Simulation summary

At the DFT (r2SCAN) level, the (010) surface of Lu₂S₂Te (No. 71) (7.8 Å film) shows an EA of 3.37 eV.
At the TM level, a neutral Ta vacancy (6-fold site) in Ta₄B₃Sn (No. 194) (48-atom cell, from the pure elements) (remark: doubtful: it includes the strain energy of another functional's geometry) shows an E_f of 7.91 eV.